First-principles data

According to PBE+D3(BJ), a 2D sheet of ZrHf3S4Se4 (P3m1, No. 156) (1-layer) has an electron band mass of 0.36 m0.
According to PBE, a Mo_{Nb} center in NbTaLi2O6 (R-3, No. 148) (site fraction 1/4) (remark: doubtful) has a substitution energy of 3.10 eV.
At the r2SCAN level, the (110) surface of chalcopyrite AgGaS2 (I-42d) (4.1 Å film) shows an ionization potential of 6.53 eV.
At the r2SCAN level, the (100) facet of tantalum arsenide (I41md, No. 109) (t_film = 3.5 Å) shows an electron affinity χ of 4.76 eV.
According to WC, the (010) surface of Cd2Hg3ZnTe6 (Cm) (13.5 Å film) has an electron affinity χ of 3.85 eV.
At the PBEsol level, the (11-20) facet of HfSiC2 (R3m, No. 160) (t_film = 4.9 Å) shows a γ_surf of 1.94 J m-2.
At the PBEsol level, a neutral Hf vacancy in HfTiC2 (R-3m) (28-atom cell) shows a DOS near E_F (about ±0.4 eV) of 0.288 states/eV per atom.
At the PET-MAD-S 1.6+D3(BJ) (machine-learned potential) level, Bi4S4BrCl3 (Pm, No. 6) shows a B_0 of 25 GPa.
At the PBE level, Zn substituting for Co in P2-NaCoO2 (P63/mmc) (1 in 8) shows a lattice parameter a of 2.944 Å, a unit cell dimension c of 10.53 Å, a mean distance between the dopant and its 6 nearest neighbours of 2.086 Å and a relative change in volume per atom of 1.811 %.
At the LDA level, C substituting for Ge in GeSi3 (R3m) (under +1.5% of biaxial strain in the (0001) plane ({111} on the underlying cubic axes), 1 in 7) shows a calculated largest spacing between adjacent energy levels near the Fermi level of 0.388 eV and a calculated energy gap between occupied and unoccupied states of 0.388 eV.
At the PBE level, the (100) facet of GaIn2Sb3 (I-4m2, No. 119) (t_film = 4.6 Å) shows a calculated lowest direct band-gap energy E_dir of 0.743 eV.
According to PBEsol, the (100) facet of SnNiCuAg (Pmn21, No. 31) (t_film = 4.3 Å) has a mean NN distance of 2.532 Å, a distance between the top and bottom atomic planes of the slab of 2.487 Å and a minimum atomic pair distance r_min of 2.436 Å.
At the HSE06@PBE level, the (11-20) facet of yttrium orthoaluminate (R-3c, No. 167) (t_film = 5.3 Å) shows a calculated lowest direct band-gap energy E_dir of 5.552 eV.
According to PBEsol, NbTaC2 (P4/mmm, No. 123) has a DOS near E_F (about ±0.2 eV) of 0.331 states/eV per atom and a mean Fermi velocity ⟨v_F⟩ of 8.752 10⁵ m/s.
According to r2SCAN, the (010) facet of LiNa5C6 (Imm2, No. 44) (t_film = 12.1 Å) has a mean NN distance of 1.876 Å, a distance between the top and bottom atomic planes of the slab of 10.05 Å and a minimum atomic pair distance r_min of 1.250 Å.
At the MS2 level, the (110) facet of bcc tantalum (t_film = 9.3 Å) (remark: doubtful: it includes the strain energy of another functional's geometry) shows a γ_surf of 2.66 J m-2. In experiments on Ta (bcc, Im-3m), the mean surface energy is 2.8 J/m².
According to PBEsol, Al2PAs (Pm, No. 6) has an orientationally averaged effective hole mass (harmonic average) of 0.286 m0.
According to PBE, the (100) facet of NiFe4 (C2/m, No. 12) (t_film = 5.8 Å) has a γ_surf of 2.71 J m-2.
According to SevenNet-l3i5 (machine-learned potential), Ir2GeSi (P21, No. 4) has a lowest ω_opt(Γ) (< 0 if imaginary) of 67.78 cm-1.
According to PBE, the (100) facet of TiGeSi (Fdd2, No. 43) (t_film = 3.7 Å) has a mean NN distance of 2.507 Å, a distance between the top and bottom atomic planes of the slab of 2.886 Å and a minimum atomic pair distance r_min of 2.473 Å.
At the PBEsol level, SnSi3Ge4 (P-43m, No. 215) shows a V/N of 22.9 A^3/atom.
According to PBEsol, the (010) surface of Ta2O5 (Cmmm) (6.5 Å film) has an electron affinity χ of 3.77 eV. In experiments on Ta2O5 (phase not stated), the electron affinity is 3.2 eV.
According to PBEsol, tungsten digermanide (I4/mmm, No. 139) has a V/N of 14.9 A^3/atom.
At the LAK level, Ti2SrBaTe6 (P-6m2, No. 187) shows a DOS near E_F (about ±0.4 eV) of 0.380 states/eV per atom.
According to vdW-DF2, the (100) facet of Sn2Ag2Sr (I4/mmm, No. 139) (t_film = 4.6 Å) (remark: doubtful) has a DOS near E_F (about ±0.2 eV) of 0.849 states/eV per atom.
At the PBE level, AlInYN3 (P3m1, No. 156) shows a calculated largest spacing between adjacent energy levels near the Fermi level of 1.602 eV and a calculated energy gap between occupied and unoccupied states of 1.602 eV.
At the r²SCAN+rVV10 level, a 2D sheet of ReSSe (P-3m1, No. 164) (layer count 2) shows a work function Φ of 4.33 eV.
At the PBEsol+D3(BJ) level, In2PBr (Pmn21, No. 31) shows a lowest ω_opt(Γ) (< 0 if imaginary) of 33.75 cm-1.
At the r2SCAN level, NbTaAs2 (Imm2, No. 44) shows a lattice parameter a of 3.441 Å, a lattice parameter b of 3.458 Å and a unit cell dimension c of 11.75 Å.
At the MACE-MPA-0+D3(BJ) (machine-learned potential) level, Sn2TiHfO8 (Imm2, No. 44) shows an E_f of -2.67 eV/atom.
At the r2SCAN level, ZrHfBr7Cl (P1, No. 1) (remark: doubtful: it includes the strain energy of another functional's geometry) shows a ΔH_mix relative to HfZrCl8 (P2) and HfZrBr8 (P2) of 0.361 meV per atom.
According to LDA, the (001) facet of pyrite-type nickel disulfide (t_film = 5.5 Å) (remark: doubtful) has a DOS near E_F (about ±0.2 eV) of 0.474 states/eV per atom.